When Cl substituting for Ru at the Σ3 (112)[11̄0] symmetric tilt grain boundary in CsCl-type RuAl (2.29 solute atoms per nm²) is calculated with r2SCAN + Landauer transport (remark: this method missed its lab check on pure metals' clean boundaries; may not be converged), the segregation-induced change in GB specific resistance is 0.79 fΩ m², the ASR (area-specific resistance) is 1.44 fΩ m², the average electron reflection coefficient is 66.4 % and the Landauer conductance per unit area is 0.4595 ×10¹⁵ S/m².
We ran r2SCAN + Landauer transport on Mg segregated to the Σ3 (112)[11̄0] coherent twin STGB in body-centred cubic Mo (substituting for Mo, 2.74 solute atoms per nm²) (remark: this method missed its lab check on pure metals' clean boundaries; the solute hardly binds there; the solute's site lies off the boundary plane; may not be converged) and found that its segregation-induced change in GB specific resistance is 0.172 fΩ m², its ASR (area-specific resistance) is 0.832 fΩ m², its average electron reflection coefficient is 50.0 % and its Landauer conductance per unit area is 0.6001 ×10¹⁵ S/m².
When Co at the (101̄1)[12̄10] symmetric tilt grain boundary in hcp Ru (substituting for Ru, 1.52 solute atoms per nm²) is calculated with r2SCAN + Landauer transport (remark: this method missed its lab check on pure metals' clean boundaries; the functionals differ widely on the added resistance; what a magnetic solute adds depends strongly on the functional; the functionals differ on the solute's moment; may not be converged), the segregation-induced change in GB specific resistance is 0.044 fΩ m², the ASR (area-specific resistance) is 0.329 fΩ m², the average electron reflection coefficient is 34.8 % and the Landauer conductance per unit area is 1.059 ×10¹⁵ S/m².
When the fcc Rh Σ7(321)[1̄11] symmetric tilt GB with P solute (interstitial, 3.7 solute atoms per nm²) is calculated with LAK + Landauer transport (remark: the same calculation in r2SCAN missed its lab check on pure metals' clean boundaries; may not be converged), the segregation-induced change in GB specific resistance is -0.002 fΩ m², the ASR (area-specific resistance) is 0.492 fΩ m², the average electron reflection coefficient is 53.4 % and the Landauer conductance per unit area is 1.085 ×10¹⁵ S/m².
We ran PBEsol + Landauer transport on the Mn-doped Σ9 (221)[11̄0] symmetric tilt grain boundary in fcc Ir (substituting for Ir, 2.25 solute atoms per nm²) (remark: the same calculation in r2SCAN missed its lab check on pure metals' clean boundaries; what a magnetic solute adds depends strongly on the functional; may not be converged) and found that its segregation-induced change in GB specific resistance is 0.086 fΩ m², its ASR (area-specific resistance) is 0.696 fΩ m², its average electron reflection coefficient is 57.9 % and its Landauer conductance per unit area is 0.8324 ×10¹⁵ S/m².
We ran PBEsol + Landauer transport on P-for-Ni substitution at the (101) twin boundary of MnP-structure NiSi (1.98 solute atoms per nm²) (remark: the same calculation in r2SCAN missed its lab check on pure metals' clean boundaries; a lower structure may exist; may not be converged) and found that its segregation-induced change in GB specific resistance is -0.21 fΩ m², its ASR (area-specific resistance) is 1.39 fΩ m², its average electron reflection coefficient is 46.9 % and its Landauer conductance per unit area is 0.3365 ×10¹⁵ S/m².
We ran r2SCAN + Landauer transport on Mg at the Σ17 (410)[001] symmetric tilt grain boundary in fcc Cu (substituting for Cu, 1.26 solute atoms per nm²) (remark: this method missed its lab check on pure metals' clean boundaries; may not be converged) and found that its segregation-induced change in GB specific resistance is 0.002 fΩ m², its ASR (area-specific resistance) is 0.131 fΩ m², its average electron reflection coefficient is 13.0 % and its Landauer conductance per unit area is 0.9881 ×10¹⁵ S/m².
When Σ5 (210)[001] symmetric tilt grain boundary of Cu3Au-type Al₃Sc with substitutional Mg on Sc sites (2.68 solute atoms per nm²) is calculated with r2SCAN + Landauer transport (remark: this method missed its lab check on pure metals' clean boundaries; may not be converged), the segregation-induced change in GB specific resistance is 0.67 fΩ m², the ASR (area-specific resistance) is 2.21 fΩ m², the average electron reflection coefficient is 56.0 % and the Landauer conductance per unit area is 0.2536 ×10¹⁵ S/m².
When F solute at the Σ5 (310)[001] STGB in bcc W (interstitial, 1.26 solute atoms per nm²) is calculated with PBEsol + Landauer transport (remark: the same calculation in r2SCAN missed its lab check on pure metals' clean boundaries; may not be converged), the segregation-induced change in GB specific resistance is 0.1 fΩ m², the ASR (area-specific resistance) is 1.13 fΩ m², the average electron reflection coefficient is 51.8 % and the Landauer conductance per unit area is 0.4585 ×10¹⁵ S/m².
We ran PBEsol + Landauer transport on interstitial N at the (101)[010] symmetric tilt grain boundary in θ-CuAl2 (1.08 solute atoms per nm²) (remark: the same calculation in r2SCAN missed its lab check on pure metals' clean boundaries; a lower structure of the clean boundary exists; may not be converged) and found that its segregation-induced change in GB specific resistance is 0.034 fΩ m², its ASR (area-specific resistance) is 0.672 fΩ m², its average electron reflection coefficient is 40.5 % and its Landauer conductance per unit area is 0.6022 ×10¹⁵ S/m².
We ran PBEsol + Landauer transport on fluorite CoSi₂ Σ11 (113)[11̄0] STGB containing Ag substituted for Co (2.13 solute atoms per nm²) (remark: the same calculation in r2SCAN missed its lab check on pure metals' clean boundaries; may not be converged) and found that its segregation-induced change in GB specific resistance is 0.47 fΩ m², its ASR (area-specific resistance) is 2.34 fΩ m², its average electron reflection coefficient is 65.5 % and its Landauer conductance per unit area is 0.2794 ×10¹⁵ S/m².
We ran r2SCAN + Landauer transport on Mg substituting for Ti at the (011) twin boundary in C54 TiSi2 (0.88 solute atoms per nm², with a the shortest axis and c the longest) (remark: this method missed its lab check on pure metals' clean boundaries; may not be converged) and found that its segregation-induced change in GB specific resistance is 0.328 fΩ m², its ASR (area-specific resistance) is 1.15 fΩ m², its average electron reflection coefficient is 41.4 % and its Landauer conductance per unit area is 0.3585 ×10¹⁵ S/m².
When interstitial O at the Σ5 (310)[001] symmetric tilt grain boundary in CsCl-type NiAl (3.86 solute atoms per nm²) is calculated with LAK + Landauer transport (remark: the same calculation in r2SCAN missed its lab check on pure metals' clean boundaries; the solute changed the boundary's structure), the segregation-induced change in GB specific resistance is 0.419 fΩ m², the ASR (area-specific resistance) is 1.01 fΩ m², the average electron reflection coefficient is 50.2 % and the Landauer conductance per unit area is 0.4958 ×10¹⁵ S/m².